First-principles data

Crystal  Method  Remark  Result
gas-phase reaction Zr(OMe)3(OiPr) → Zr(OMe)3 + OiPr  a collision-limit estimate on r2SCAN-D4//PBE0-D3(BJ)  not checked against measurements  log10 of an upper bound on the high-pressure rate constant in s⁻¹ (200 °C) -30.1; log10 of an upper bound on the high-pressure rate constant in s⁻¹ (300 °C) -21.3; log10 of an upper bound on the high-pressure rate constant in s⁻¹ (400 °C) -15.1
zinc adatom on the (111) surface of iridium  detailed balance with unit sticking on rev-vdW-DF2  this method missed its lab check on binding energies  log10 of the desorption rate constant in s⁻¹ (200 °C) -4.1; log10 of the desorption rate constant in s⁻¹ (300 °C) -1.0; log10 of the desorption rate constant in s⁻¹ (400 °C) 1.2